r2SCAN with HSE06 band edges run on monoclinic HfSnSi₂O₇ (C2), substitutional Sb on the Sn site, at the chemical potential limit most favorable to the defect (remark: further charges may be stable) finished: formation energy with Fermi level in mid gap = 1.01 eV
r2SCAN run on monoclinic tantalum diantimonide (C2/m), (1 0 1̄) face, Sb-terminated, with Sb and Ta beneath finished: outer atoms move out from slab middle (Sb) = -0.07 Å
r2SCAN run on orthorhombic Dy₃GaS₆ (Cmc2₁), (1 1 0) face, S-terminated, with Dy beneath (remark: 4f levels left out) finished: tensile surface stress averaged over directions = 0.5 N/m
r2SCAN with HSE06 band edges run on triclinic lanthanum pyrosilicate (P1), vacancy on the O sublattice, 1a site at x = 0.64, y = 0.04, z = 0.01, growth conditions giving the lowest defect formation energy (remark: further charges may be stable) finished: formation energy with Fermi level in mid gap = 0.54 eV